First-principles data

An unsupported 0.68-nm-thick nanosheet with (111) faces, made of Pt (platinum) (Fm-3m, #225) (3 atomic layers, with 7.5 O atoms/nm² adsorbed in an ordered layer on the top face) was studied in RPBE on rescaled PBEsol geometries (remark: not checked against measurements), where its adsorption energy per O atom (against ½ O2, negative if bound, without zero-point energy) equals -0.80 eV.